Computed values

DFT (r2SCAN) gives WTaGe [#189] a ρλ along the worst axis of 44.6 ×10⁻¹⁶ Ω m².

DFT (r2SCAN) gives Al₅Ga₃ [#65] a ρλ along the worst axis of 5.86 ×10⁻¹⁶ Ω m².

r2SCAN+rVV10 predicts that Cd₂Eu₂As₃ [#12] has a ρλ along the worst axis of 352 ×10⁻¹⁶ Ω m² and a transport spin polarization Pt of 35 %.

DFT (r2SCAN) gives Al₂CuSe₃S [#1] a ρλ along the worst axis of 141 ×10⁻¹⁶ Ω m² and a transport spin polarization Pt of -98 %.

DFT (r2SCAN) gives Sr2Au3GaSn4 [P-4m2] a ρλ along the worst axis of 37.8 ×10⁻¹⁶ Ω m².

DFT (r2SCAN) gives AuRhSr₂C [#123] a ρλ along the worst axis of 66.5 ×10⁻¹⁶ Ω m².

DFT (r2SCAN) predicts that Ba6Sr8Ir [R-3] has a ρλ along the worst axis of 64.8 ×10⁻¹⁶ Ω m² and a transport spin polarization Pt of 12 %.

DFT (r2SCAN) gives In₄TiZr₅ [#123] a ρλ along the worst axis of 33.9 ×10⁻¹⁶ Ω m².

DFT (r2SCAN) gives Ga₂Rh₅P [#55] a ρλ along the worst axis of 25.2 ×10⁻¹⁶ Ω m².

DFT (r2SCAN) predicts that GaInRh₂Ba [#129] has a ρλ along the worst axis of 48.5 ×10⁻¹⁶ Ω m².

DFT (r2SCAN) gives Ca3AuN [Pnma] a ρλ along the worst axis of 23.6 ×10⁻¹⁶ Ω m².

r2SCAN+rVV10 predicts that Ti₂PTe₂ [#166] has a ρλ along the worst axis of 88.8 ×10⁻¹⁶ Ω m².

DFT (r2SCAN) predicts that NiHfSc₂ [#63] has a ρλ along the worst axis of 28.6 ×10⁻¹⁶ Ω m².

DFT (r2SCAN) predicts that ZnTi [#51] has a ρλ along the worst axis of 21.4 ×10⁻¹⁶ Ω m².

DFT (r2SCAN) gives Al₂CuRu [#123] a ρλ along the worst axis of 12.7 ×10⁻¹⁶ Ω m².

DFT (r2SCAN) predicts that Al₅CuPd₆ [#71] has a ρλ along the worst axis of 10.1 ×10⁻¹⁶ Ω m².